B5N3PAs [Imm2], +1.5% shear strain between [001] and [100] by DFT (r2SCAN) => lowest optical phonon at the zone centre (negative if imaginary) 182.6 cm⁻¹
LaAgTe [P4/nmm], -0.75% uniaxial strain along [100] by PET-MAD-S 1.6 (machine-learned potential) => lowest optical phonon at the zone centre (negative if imaginary) 36.34 cm⁻¹
Li2MgBr4 [Cmmm], +2.25% shear strain between [100] and [001] by PBE0 => lowest optical phonon at the zone centre (negative if imaginary) 61.10 cm⁻¹
tetragonal HfV3P2 [I4mm, no. 107], under biaxial strain of -1.5% in the (110) plane by PET-OMAD-S (machine-learned potential) => lowest optical phonon at the zone centre (negative if imaginary) 125.1 cm⁻¹
orthorhombic CoSi [Pnma, no. 62], [010] axis strained uniaxially by -0.5% by SevenNet-0 (machine-learned potential) => lowest optical phonon at the zone centre (negative if imaginary) 118.3 cm⁻¹
tetragonal ZrNbAs [I4/mmm, no. 139], under biaxial strain of -0.8% in the (001) plane by HISS => lowest optical phonon at the zone centre (negative if imaginary) 121.4 cm⁻¹
tetragonal Hg2SSe [I-42d, no. 122] by DFT (r2SCAN) => lowest optical phonon at the zone centre (negative if imaginary) 14.75 cm⁻¹
trigonal In4N3As [P3m1, no. 156] by DFT (r2SCAN) => lowest optical phonon at the zone centre (negative if imaginary) 36.22 cm⁻¹
rhombohedral PbSnTe2 [R3m, no. 160] by hybrid DFT (HSE06) => lowest optical phonon at the zone centre (negative if imaginary) 41.74 cm⁻¹
tetragonal Ba2TlSbO6 [I4/m, no. 87], under 12 GPa by PET-OMAD-S (machine-learned potential) => lowest optical phonon at the zone centre (negative if imaginary) 67.42 cm⁻¹
Al4AsSb3 [I-42m] by DFT-LDA => lowest optical phonon at the zone centre (negative if imaginary) 71.51 cm⁻¹
monoclinic Mg4CdZnO6 [P2/m, no. 10] by DFT (PBEsol) => lowest optical phonon at the zone centre (negative if imaginary) 110.4 cm⁻¹, mean electronic relative permittivity 3.999, mean lattice thermal conductivity at 300 K 4.795 W/(m K), mean lattice thermal conductivity at 300 K with a single isotope of each element 4.861 W/(m K), long-wavelength refractive index (mean over directions) 2.000